Simulation summary

Calculations on a surface O atom (bonded to 2 H and Hf; donating an H bond to O; 0.1 Å above the adsorbate-free surface's top heavy atom) beside intact adsorbed ZrCl4 on monoclinic HfO2(-111) hydroxylated to 2.3 bridged and 2.3 terminal OH groups/nm² (adsorbate coverage of 0.76 per nm²) with HSE06 ΔSCF on r²SCAN+rVV10 geometries (remark: its lab check passed, but had no case like this; at best metastable, as a reacted form is lower; a bond of the surface opens) yield an O 1s core ionization energy (relative to the vacuum level of the surface with no adsorbate, calibrated using one experimental peak) of 538.87 eV and an O 1s binding energy shift relative to the substrate peak of 3.68 eV.